When the reaction Ir(cod)(Cp)* → Ir(cyclo[CCHCHCHCH])(cod)* + H* on Ir(111) precovered with 1.2 (Cp) per nm² (1.61 nm² cell, cod: 1,5-cyclooctadiene) is calculated with rev-vdW-DF2 (remark: this method missed its lab check on clean surfaces' barriers), the Ea from the adsorbed reactant is 0.24 eV.
We ran rev-vdW-DF2 on the dissociation of adsorbed MoF6 into adsorbed MoF5 and F on Al-precovered Mo(110) (14.3 Al atoms per nm²) (1.12 nm² cell) (remark: this method missed its lab check on clean surfaces' barriers; an adsorbed state may be short-lived; the saddle is mainly another motion than the bond's breaking) and found that its Ea from the adsorbed reactant is 0.18 eV.
When the conversion of adsorbed HCHO to adsorbed CH2 plus adsorbed oxygen on Ru(0001) covered beforehand by 1.3 COD per nm² (1.59 nm² cell, cod: 1,5-cyclooctadiene) is calculated with RPBE//rev-vdW-DF2, the Ea from the adsorbed reactant is 0.87 eV and the reverse barrier height, Eb,rev, from products at infinite separation on the surface is 1.76 eV.
We ran RPBE//rev-vdW-DF2 on AlClI2* → AlClI* + I* on Al/Cu-terminated θ-CuAl2(101) and found that its Ea from the adsorbed reactant is 0.02 eV and its apparent activation barrier, referenced to the gas-phase reactant is -0.90 eV.
We ran RPBE//rev-vdW-DF2 on the reaction Hf(N(CH3)2)3(NH)* → Hf(N(CH3)2)2(NH)* + N(CH3)2* on Hf/N-terminated HfN(100) and found that its Ea from the adsorbed reactant is 0.95 eV.
When the reaction AlH(acac)* → Al(acac)* + H* on Al/Ru-terminated RuAl(110) (acac: acetylacetonate) is calculated with rev-vdW-DF2 (remark: this method missed its lab check; the top lies below the separated reactants or products), the Ea from the adsorbed reactant is 0.11 eV.
When the elementary step Rh(CH2CHCH2)(CO)2* → Rh(CH2CHCH2)(CO)* + CO* over Rh(211) in the presence of 1.9 preadsorbed CH2CHCH2 species per nm² (1.07 nm² cell) is calculated with optB88-vdW//rev-vdW-DF2 (remark: the same calculation in rev-vdW-DF2 missed its lab check on clean surfaces' barriers; the layer rearranges into a higher form than its reference, and a lower one may exist), the Ea from the adsorbed reactant is 0.25 eV, the apparent activation barrier, referenced to the gas-phase reactant is -3.26 eV and the transition-state destabilization relative to the clean surface, both energies referenced to the gas (positive = less stable) is 0.85 eV.
When the reaction Ni(EtCp)2* → Ni(cyclo[C(CHCH3)CHCHCHCH])(EtCp)* + H* on Al/Ni-terminated NiAl(110) precovered with 1.8 CH3CH(CH2)CH3 per nm² (1.64 nm² cell) is calculated with r2SCAN+rVV10//rev-vdW-DF2 (remark: the same calculation in rev-vdW-DF2 missed its lab check on clean surfaces' barriers), the Ea from the adsorbed reactant is 0.84 eV.
We ran rev-vdW-DF2 on the reaction SiH3N(CH3)2* → SiH2N(CH3)2* + H* on Si-terminated CoSi2(111) precovered with 3.4 acac per nm² (1.49 nm² cell, acac: acetylacetonate) (remark: this method missed its lab check on clean surfaces' barriers; the surface itself rearranges; the layer rearranges into a lower form than its reference; an adsorbed state may be short-lived; it may split as it lands; the layer has a lower arrangement that the search missed; counts from the reactant's rearranged layer; the top may be too high, as its layer is in a higher form than the reactant's) and found that its Ea from the adsorbed reactant is 1.12 eV.
When AlHI_ads → AlI_ads + H_ads on aluminum-terminated Ni2Al3(10-11) is calculated with RPBE//rev-vdW-DF2, the Ea from the adsorbed reactant is 0.35 eV.